DFT results

At the r2SCAN level, oxygen vacancy (V_O) close to the interface between amorphous ZrO2 and amorphous Al2O3 (distance to interface 1 = 3.0 Å, in a-Al2O3, Al coordination number 3) (remark: one site in one model; a metastable level in HSE06; the glass itself may hold the carrier; not converged with the cell's size; a lower structure may be missing; the same calculation in HSE06 missed its lab check) shows a transition level above valence band of amorphous ZrO2 (+2/+1) of 3.90 eV.